Computed values

* one Kr atom on free-standing monolayer h-BN with a four-atom hole (one N and its three neighbours) whose 6 rim atoms are replaced by O: rev-vdW-DF2 on r2SCAN+rVV10 geometries (remark: r2SCAN+rVV10 missed its lab check on the few such cases measured; partly strain, at r2SCAN+rVV10's lattice constant) energy relative to the free gas (at the transition state for passing through) 2.02 eV, barrier to pass through the sheet from its physisorption well 2.15 eV
* one Ne atom on unsupported pristine monolayer WSe$_{2}$ in the 1H phase: RPBE-D3(0) on r2SCAN+rVV10 geometries (remark: r2SCAN+rVV10 missed its lab check on the few such cases measured; partly strain, at r2SCAN+rVV10's lattice constant) energy relative to the free gas (at the transition state for passing through) 7.96 eV, barrier to pass through the sheet from its physisorption well 8.02 eV, barrier from its well within the opening to the highest point of its way through 0.228 eV
* free-standing porous graphene (one hexagon of six atoms removed, all 6 edge atoms singly H-terminated) with one H$_{2}$ molecule on it: rev-vdW-DF2 on r2SCAN+rVV10 geometries (remark: r2SCAN+rVV10 missed its lab check on the few such cases measured; partly strain, at r2SCAN+rVV10's lattice constant) energy relative to the free gas (at the transition state for passing through) 0.62 eV, barrier to pass through the sheet from its physisorption well 0.69 eV
* one Ne atom on unsupported pristine monolayer TaS$_{2}$ in the 1H phase: RPBE-D3(0) on rev-vdW-DF2 geometries (remark: r2SCAN+rVV10 missed its lab check on the few such cases measured; partly strain, at rev-vdW-DF2's lattice constant) energy relative to the free gas (at the transition state for passing through) 5.94 eV, barrier to pass through the sheet from its physisorption well 5.99 eV, barrier from its well within the opening to the highest point of its way through 0.103 eV
* CO$_{2}$ (one molecule) on hexagonal bilayer SiO$_{2}$ (free-standing, no defects): RPBE-D3(0) on r2SCAN+rVV10 geometries (remark: r2SCAN+rVV10 missed its lab check on the few such cases measured; partly strain, at r2SCAN+rVV10's lattice constant) energy relative to the free gas (at the transition state for passing through) 0.95 eV, barrier to pass through the sheet from its physisorption well 1.10 eV, barrier from its well within the opening to the highest point of its way through 0.55 eV
* one Ne atom on free-standing pristine graphene: rev-vdW-DF2 on r2SCAN+rVV10 geometries (remark: r2SCAN+rVV10 missed its lab check on the few such cases measured; bonds of the sheet break open; partly strain, at r2SCAN+rVV10's lattice constant) energy relative to the free gas (at the transition state for passing through) 15.10 eV, barrier to pass through the sheet from its physisorption well 15.14 eV
* single Ar atom on a freestanding h-BN monolayer with one B vacancy: RPBE-D3(0) on r2SCAN+rVV10 geometries (remark: r2SCAN+rVV10 missed its lab check on the few such cases measured; partly strain, at r2SCAN+rVV10's lattice constant) energy relative to the free gas (at the transition state for passing through) 5.46 eV, barrier to pass through the sheet from its physisorption well 5.56 eV
* one H2O molecule on free-standing monolayer h-BN with a divacancy: HSE06-D3(BJ) on r2SCAN+rVV10 geometries (remark: r2SCAN+rVV10 missed its lab check on the few such cases measured; bonds of the sheet break open; one such state, which may not be the lowest) energy relative to the free gas (dissociated and chemisorbed) -9.77 eV
* one H2 molecule on free-standing monolayer 1H-MoS2 with one S vacancy in the upper face: HSE06-D3(BJ) on r2SCAN+rVV10 geometries (remark: r2SCAN+rVV10 missed its lab check on the few such cases measured; one such state, which may not be the lowest) energy relative to the free gas (dissociated and chemisorbed) -0.515 eV